DFT results

Formula  Space group  Method  Remark  Result
GeSeSnTe  P4mm  PBE  doubtful: the gap is so narrow that the bands may be inverted  electron band mass 0.22 m_e
GaGeTa3V3  R3  revPBE  doubtful: it includes the strain energy of another functional's geometry  formation enthalpy -0.12 eV/atom